Computed values

With r2SCAN, we obtain for Ni4La3Si2 (C2/m, No. 12) an elastic constant (C46) of -5.2 GPa.
Calculations on Rb3CePa2Te6 (C2/m) with r2SCAN+rVV10 yield an electrons per atom (filled shells, Pa 5f) of 1.9, a band centre from the Fermi level (filled shells, Pa 5f) of -0.68 eV, an electrons per atom (filled shells, Te 5s) of 1.7, a band centre from the Fermi level (filled shells, Te 5s) of -11.53 eV, an electrons per atom (filled shells, Te 5p) of 4.6 and a band centre from the Fermi level (filled shells, Te 5p) of -3.20 eV.
Calculations on PtCuF6 (Cc, No. 9) with r2SCAN+U yield a mean Bader charge (Cu) of 1.51 e, a mean Bader charge (Pt) of 2.06 e and a mean Bader charge (F) of -0.60 e.
With r2SCAN, we obtain for ZrTa (P4/nmm) an absorption of a small sphere in water (400 to 700 nm) of 18 μm²/μm³ and an absorption of a small sphere in water (700 to 1350 nm) of 3.8 μm²/μm³.
With r2SCAN, we obtain for Ta3Cr (Immm) a states at the Fermi level per eV per atom of its element (Ta 5d) of 0.74 and a states at the Fermi level per eV per atom of its element (Cr 3d) of 0.91.
With r2SCAN, we obtain for InPt2Ca3 (Immm, No. 71) an interband ε2 (0.5 eV) of 40, an interband ε2 (0.75 eV) of 32, an interband ε2 (1 eV) of 22, an interband ε2 (1.25 eV) of 14, an interband ε2 (1.5 eV) of 11 and an interband ε2 (2 eV) of 9.2.
With r2SCAN, we obtain for TcSrPH (P4/nmm, No. 129) a field gradient Vzz (Sr) of -1.66 ×10²¹ V/m², a field gradient's asymmetry (Sr) of 0.00, a quadrupole coupling size (Sr) of 12.2 MHz, a highest NQR line (Sr) of 2.04 MHz, a field gradient Vzz (Tc) of 7.70 ×10²¹ V/m² and a field gradient's asymmetry (Tc) of 0.00.
Calculations on Fe2MgP2 (I4/mmm, No. 139) with r2SCAN yield a permittivity at 633 nm (ε1) of 4.5 and a permittivity at 633 nm (ε2) of 16.